DFT (LDA) run on half-Heusler NiSnTi (No. 216) finished: formation energy from the elements = -0.64 eV per atom
PET-OMat-S (machine-learned potential) run on AlRu3 (No. 71) finished: formation energy from the elements = -0.14 eV per atom
DFT-PBEsol run on C2HfSi (No. 115) finished: formation energy from the elements = 0.02 eV per atom
vdW-DF-cx run on NbRu3Ti2 (No. 123) (remark: doubtful: it includes the strain energy of another functional's geometry) finished: formation energy from the elements = -0.59 eV per atom